Calculations on MgZn₂Se₃ in Cc with r2SCAN (remark: no self-trapped carrier was found) yield an EST(h⁺) of 0.00 eV. With r2SCAN, we obtain for AgAuAl₂O₄ in P6̄m2 (remark: no self-trapped carrier was found) an EST(h⁺) of 0.00 eV. Calculations on SrSc₂S₄ in Pnma with r2SCAN (remark: no self-trapped carrier was found) yield an EST(h⁺) of 0.00 eV. Calculations on LiWO2(PO4) in Pna21 with r2SCAN yield an EST(h⁺) of 0.733 eV and a depth of the hole polaron level of 2.00 eV. Calculations on Cd4TeSe3 in I-42m with r2SCAN (remark: no self-trapped carrier was found) yield an EST(h⁺) of 0.00 eV. Calculations on 10H-zinc sulfide with r2SCAN (remark: no self-trapped carrier was found) yield an EST(h⁺) of 0.00 eV. Calculations on ordered Mg₀.₇₅Zn₀.₂₅Se in P4̄3m with r2SCAN (remark: no self-trapped carrier was found) yield an EST(h⁺) of 0.00 eV. With r2SCAN, we obtain for Cu₂B₂Se₃S in C2 (remark: no self-trapped carrier was found) an EST(h⁺) of 0.00 eV. Calculations on Zn₃TeS₂ in Cc with r2SCAN (remark: no self-trapped carrier was found) yield an EST(h⁺) of 0.00 eV. With r2SCAN, we obtain for Ag₂AlBSe₄ in I4̄ (remark: no self-trapped carrier was found) an EST(h⁺) of 0.00 eV. With r²SCAN+rVV10, we obtain for chalcopyrite BeGeAs₂ (remark: no self-trapped carrier was found) an EST(h⁺) of 0.00 eV. Calculations on Ba₅OS₄ in R3̄m with r2SCAN yield an EST(h⁺) of 0.44 eV and a depth of the hole polaron level of 1.23 eV. Calculations on Sr₈P₅F in P1 with r²SCAN+rVV10 (remark: no self-trapped carrier was found) yield an EST(h⁺) of 0.00 eV. With r2SCAN, we obtain for CdZn3O4 in P3m1 (remark: no self-trapped carrier was found) an EST(h⁺) of 0.00 eV. Calculations on CuAlTeS in Cc with r2SCAN (remark: no self-trapped carrier was found) yield an EST(h⁺) of 0.00 eV. With r²SCAN+rVV10, we obtain for In4SeS5 in P3m1 (remark: no self-trapped carrier was found) an EST(h⁺) of 0.00 eV.